First-principles data

formula; space group; case; theory; ΔEf [eV]
GaAl2N3; Cm; neutral missing nitrogen atom (v_N) (site 3 of 6), vs. pure elements, 36 atoms/cell; DFT-PBE; 5.94